DFT results

r2SCAN meta-GGA predicts that AlB2-type TaB$_{2}$ (space group P6/mmm) has a logarithmic average phonon frequency ω$_{log}$ in r2SCAN of 19.4 meV, an intrinsic London penetration depth calculated with r²SCAN of 31 nm, an intrinsic coherence length ξ$_{0}$ from r²SCAN of 39 nm, a relative width of the superconducting gap distribution on the Fermi surface (r2SCAN functional) of 48 % and an electron–phonon coupling constant times mean square phonon energy in r2SCAN of 1675 meV².

r2SCAN meta-GGA gives PdAu$_{3}$Be$_{4}$ (space group Im-3m) a logarithmic average phonon frequency ω$_{log}$ in r2SCAN of 13.3 meV, an intrinsic London penetration depth calculated with r²SCAN of 30 nm, an intrinsic coherence length ξ$_{0}$ from r²SCAN of 320 nm, a relative width of the superconducting gap distribution on the Fermi surface (r2SCAN functional) of 21 % and an electron–phonon coupling constant times mean square phonon energy in r2SCAN of 356 meV².

r2SCAN meta-GGA predicts that NiGaSi (space group F-43m) has a logarithmic average phonon frequency ω$_{log}$ in r2SCAN of 20.2 meV, an intrinsic London penetration depth calculated with r²SCAN of 31 nm, an intrinsic coherence length ξ$_{0}$ from r²SCAN of 1672 nm, an electron–phonon coupling constant times mean square phonon energy in r2SCAN of 288 meV² and a depairing critical current density in the clean limit of 6 MA/cm².

r2SCAN meta-GGA predicts that Zr2Nb5In (space group P4/mmm) has a logarithmic average phonon frequency ω$_{log}$ in r2SCAN of 12.4 meV, an intrinsic London penetration depth calculated with r²SCAN of 56 nm, an intrinsic coherence length ξ$_{0}$ from r²SCAN of 20 nm, a relative width of the superconducting gap distribution on the Fermi surface (r2SCAN functional) of 40 % and an electron–phonon coupling constant times mean square phonon energy in r2SCAN of 296 meV².

r2SCAN meta-GGA gives Nb$_{2}$MoGe$_{2}$ (space group P4/mbm) a logarithmic average phonon frequency ω$_{log}$ in r2SCAN of 15.5 meV, an intrinsic London penetration depth calculated with r²SCAN of 64 nm, an intrinsic coherence length ξ$_{0}$ from r²SCAN of 64 nm, a relative width of the superconducting gap distribution on the Fermi surface (r2SCAN functional) of 23 %, an electron–phonon coupling constant times mean square phonon energy in r2SCAN of 245 meV² and a B$_{c}$(0 K) of 62 mT.

r2SCAN meta-GGA gives Ac$_{3}$Os (space group P6$_{3}$22) a logarithmic average phonon frequency ω$_{log}$ in r2SCAN of 6.5 meV, an intrinsic London penetration depth calculated with r²SCAN of 98 nm, an intrinsic coherence length ξ$_{0}$ from r²SCAN of 883 nm and a twice the first moment of the Eliashberg function α²F(ω) of 25 meV².

r2SCAN meta-GGA gives In3Se4 (space group R-3m) a logarithmic average phonon frequency ω$_{log}$ in r2SCAN of 6.6 meV, an intrinsic London penetration depth calculated with r²SCAN of 78 nm, an intrinsic coherence length ξ$_{0}$ from r²SCAN of 368 nm, a relative width of the superconducting gap distribution on the Fermi surface (r2SCAN functional) of 58 % and an electron–phonon coupling constant times mean square phonon energy in r2SCAN of 60 meV².

r2SCAN meta-GGA predicts that ZrNbN (space group P4/nmm) has a logarithmic average phonon frequency ω$_{log}$ in r2SCAN of 24.6 meV, an intrinsic London penetration depth calculated with r²SCAN of 50 nm, an intrinsic coherence length ξ$_{0}$ from r²SCAN of 239 nm, a relative width of the superconducting gap distribution on the Fermi surface (r2SCAN functional) of 163 %, an electron–phonon coupling constant times mean square phonon energy in r2SCAN of 555 meV² and a depairing critical current density in the clean limit of 17 MA/cm².

r2SCAN meta-GGA predicts that Sc$_{3}$SiB$_{5}$ (space group R32) has a logarithmic average phonon frequency ω$_{log}$ in r2SCAN of 46.7 meV and an electron–phonon coupling constant times mean square phonon energy in r2SCAN of 830 meV².

r2SCAN meta-GGA predicts that HfZrN$_{2}$ (space group P4/mmm) has a logarithmic average phonon frequency ω$_{log}$ in r2SCAN of 26.0 meV, an intrinsic London penetration depth calculated with r²SCAN of 30 nm, an intrinsic coherence length ξ$_{0}$ from r²SCAN of 59 nm, a relative width of the superconducting gap distribution on the Fermi surface (r2SCAN functional) of 47 %, an electron–phonon coupling constant times mean square phonon energy in r2SCAN of 1200 meV² and a depairing critical current density in the clean limit of 193 MA/cm².

r2SCAN meta-GGA predicts that Pt$_{7}$Ga (space group Fm-3m) has a logarithmic average phonon frequency ω$_{log}$ in r2SCAN of 8.6 meV, an intrinsic London penetration depth calculated with r²SCAN of 47 nm, an intrinsic coherence length ξ$_{0}$ from r²SCAN of 205 nm, a relative width of the superconducting gap distribution on the Fermi surface (r2SCAN functional) of 72 %, an electron–phonon coupling constant times mean square phonon energy in r2SCAN of 75 meV² and a depairing critical current density in the clean limit of 23 MA/cm².

r2SCAN meta-GGA predicts that AcBi$_{2}$ (space group C2/m) has a logarithmic average phonon frequency ω$_{log}$ in r2SCAN of 6.3 meV, an intrinsic London penetration depth calculated with r²SCAN of 52 nm, an intrinsic coherence length ξ$_{0}$ from r²SCAN of 1105 nm, a relative width of the superconducting gap distribution on the Fermi surface (r2SCAN functional) of 158 % and a twice the first moment of the Eliashberg function α²F(ω) of 29 meV².

r2SCAN meta-GGA predicts that LaCuSi$_{3}$ (space group I4mm) has a logarithmic average phonon frequency ω$_{log}$ in r2SCAN of 17.1 meV, an intrinsic London penetration depth calculated with r²SCAN of 45 nm, an intrinsic coherence length ξ$_{0}$ from r²SCAN of 139 nm, a relative width of the superconducting gap distribution on the Fermi surface (r2SCAN functional) of 43 % and an electron–phonon coupling constant times mean square phonon energy in r2SCAN of 357 meV².

r2SCAN meta-GGA predicts that V$_{5}$WSi$_{2}$ (space group P-4m2) has a logarithmic average phonon frequency ω$_{log}$ in r2SCAN of 25.5 meV, an intrinsic London penetration depth calculated with r²SCAN of 95 nm, an intrinsic coherence length ξ$_{0}$ from r²SCAN of 7 nm, a relative width of the superconducting gap distribution on the Fermi surface (r2SCAN functional) of 39 % and an electron–phonon coupling constant times mean square phonon energy in r2SCAN of 748 meV².

r2SCAN meta-GGA gives NbC (space group P6$_{3}$/mmc) a logarithmic average phonon frequency ω$_{log}$ in r2SCAN of 30.4 meV, an intrinsic London penetration depth calculated with r²SCAN of 56 nm, an intrinsic coherence length ξ$_{0}$ from r²SCAN of 34 nm, a relative width of the superconducting gap distribution on the Fermi surface (r2SCAN functional) of 34 % and an electron–phonon coupling constant times mean square phonon energy in r2SCAN of 1329 meV².

r2SCAN meta-GGA predicts that Y$_{2}$PaRu$_{2}$ (space group Fdd2) has a logarithmic average phonon frequency ω$_{log}$ in r2SCAN of 9.3 meV, an intrinsic London penetration depth calculated with r²SCAN of 128 nm, a clean-limit coherence length of 16 nm, a relative width of the superconducting gap distribution on the Fermi surface (r2SCAN functional) of 32 % and an electron–phonon coupling constant times mean square phonon energy in r2SCAN of 142 meV².

r2SCAN meta-GGA gives Ta2Nb2In (space group I4/mmm) a logarithmic average phonon frequency ω$_{log}$ in r2SCAN of 13.7 meV, an intrinsic London penetration depth calculated with r²SCAN of 65 nm, an intrinsic coherence length ξ$_{0}$ from r²SCAN of 172 nm, a relative width of the superconducting gap distribution on the Fermi surface (r2SCAN functional) of 70 % and an electron–phonon coupling constant times mean square phonon energy in r2SCAN of 148 meV².

r2SCAN meta-GGA gives Hf$_{2}$Zr$_{3}$Pt$_{3}$ (space group P6$_{3}$/mcm) a logarithmic average phonon frequency ω$_{log}$ in r2SCAN of 9.7 meV, an intrinsic London penetration depth calculated with r²SCAN of 99 nm, an intrinsic coherence length ξ$_{0}$ from r²SCAN of 51 nm, a relative width of the superconducting gap distribution on the Fermi surface (r2SCAN functional) of 49 % and an electron–phonon coupling constant times mean square phonon energy in r2SCAN of 110 meV².

r2SCAN meta-GGA predicts that HfTa$_{2}$Nb$_{5}$ (space group P4/mmm) has a logarithmic average phonon frequency ω$_{log}$ in r2SCAN of 10.9 meV, an intrinsic London penetration depth calculated with r²SCAN of 49 nm, an intrinsic coherence length ξ$_{0}$ from r²SCAN of 9 nm, a relative width of the superconducting gap distribution on the Fermi surface (r2SCAN functional) of 21 %, an electron–phonon coupling constant times mean square phonon energy in r2SCAN of 345 meV² and a depairing critical current density in the clean limit of 482 MA/cm².

r2SCAN meta-GGA gives Sc$_{5}$MoTcC$_{7}$ (space group Amm2) a logarithmic average phonon frequency ω$_{log}$ in r2SCAN of 35.7 meV and an electron–phonon coupling constant times mean square phonon energy in r2SCAN of 665 meV².

r2SCAN meta-GGA gives InSnBi (space group I4$_{1}$md) a logarithmic average phonon frequency ω$_{log}$ in r2SCAN of 6.1 meV, an intrinsic London penetration depth calculated with r²SCAN of 45 nm, an intrinsic coherence length ξ$_{0}$ from r²SCAN of 132 nm, a relative width of the superconducting gap distribution on the Fermi surface (r2SCAN functional) of 38 % and an electron–phonon coupling constant times mean square phonon energy in r2SCAN of 65 meV².

r2SCAN meta-GGA gives La$_{4}$Sb$_{3}$ (space group I4/mmm) a logarithmic average phonon frequency ω$_{log}$ in r2SCAN of 6.6 meV, an intrinsic London penetration depth calculated with r²SCAN of 137 nm, an intrinsic coherence length ξ$_{0}$ from r²SCAN of 42 nm, a relative width of the superconducting gap distribution on the Fermi surface (r2SCAN functional) of 148 % and an electron–phonon coupling constant times mean square phonon energy in r2SCAN of 62 meV².

r2SCAN meta-GGA gives Nb$_{5}$C$_{4}$N (space group C2/m) a logarithmic average phonon frequency ω$_{log}$ in r2SCAN of 22.4 meV, a clean-limit London penetration depth of 49 nm, an intrinsic coherence length ξ$_{0}$ from r²SCAN of 18 nm, a relative width of the superconducting gap distribution on the Fermi surface (r2SCAN functional) of 25 % and an electron–phonon coupling constant times mean square phonon energy in r2SCAN of 1381 meV².

r2SCAN meta-GGA predicts that LiPd$_{3}$H$_{4}$ (space group Pbam) has a logarithmic average phonon frequency ω$_{log}$ in r2SCAN of 18.5 meV, an intrinsic London penetration depth calculated with r²SCAN of 60 nm, an intrinsic coherence length ξ$_{0}$ from r²SCAN of 49 nm, a relative width of the superconducting gap distribution on the Fermi surface (r2SCAN functional) of 59 % and an electron–phonon coupling constant times mean square phonon energy in r2SCAN of 2727 meV².

r2SCAN meta-GGA predicts that Ba4IrPt (space group R-3m) has a logarithmic average phonon frequency ω$_{log}$ in r2SCAN of 4.5 meV and a twice the first moment of the Eliashberg function α²F(ω) of 8 meV².

r2SCAN meta-GGA gives Sc$_{4}$O$_{3}$N (space group R-3m) a logarithmic average phonon frequency ω$_{log}$ in r2SCAN of 27.8 meV, an intrinsic London penetration depth calculated with r²SCAN of 46 nm, an intrinsic coherence length ξ$_{0}$ from r²SCAN of 63 nm, a relative width of the superconducting gap distribution on the Fermi surface (r2SCAN functional) of 69 %, an electron–phonon coupling constant times mean square phonon energy in r2SCAN of 813 meV² and a depairing critical current density in the clean limit of 74 MA/cm².

r2SCAN meta-GGA predicts that SrAlSn (space group P63/mmc) has a logarithmic average phonon frequency ω$_{log}$ in r2SCAN of 11.1 meV and an electron–phonon coupling constant times mean square phonon energy in r2SCAN of 56 meV².

r2SCAN meta-GGA gives CsNi$_{2}$P$_{2}$ (space group I4/mmm) a logarithmic average phonon frequency ω$_{log}$ in r2SCAN of 15.8 meV, an intrinsic London penetration depth calculated with r²SCAN of 52 nm, an intrinsic coherence length ξ$_{0}$ from r²SCAN of 486 nm, a relative width of the superconducting gap distribution on the Fermi surface (r2SCAN functional) of 44 % and an electron–phonon coupling constant times mean square phonon energy in r2SCAN of 236 meV².

r2SCAN meta-GGA gives LiCuBe$_{6}$Al (space group I4$_{1}$md) a logarithmic average phonon frequency ω$_{log}$ in r2SCAN of 45.1 meV, an intrinsic London penetration depth calculated with r²SCAN of 48 nm, an intrinsic coherence length ξ$_{0}$ from r²SCAN of 1031 nm and an electron–phonon coupling constant times mean square phonon energy in r2SCAN of 1165 meV².

r2SCAN meta-GGA predicts that SrCa$_{3}$Al$_{3}$Si$_{5}$ (space group P3m1) has a logarithmic average phonon frequency ω$_{log}$ in r2SCAN of 14.1 meV, an intrinsic London penetration depth calculated with r²SCAN of 67 nm, an intrinsic coherence length ξ$_{0}$ from r²SCAN of 72 nm, a relative width of the superconducting gap distribution on the Fermi surface (r2SCAN functional) of 68 % and an electron–phonon coupling constant times mean square phonon energy in r2SCAN of 307 meV².

r2SCAN meta-GGA predicts that Hf$_{3}$ZrC$_{4}$ (space group Pm-3m) has a logarithmic average phonon frequency ω$_{log}$ in r2SCAN of 39.3 meV and an electron–phonon coupling constant times mean square phonon energy in r2SCAN of 503 meV².

r2SCAN meta-GGA gives ZrNb2Ge6 (space group C222) a logarithmic average phonon frequency ω$_{log}$ in r2SCAN of 19.7 meV and an electron–phonon coupling constant times mean square phonon energy in r2SCAN of 114 meV².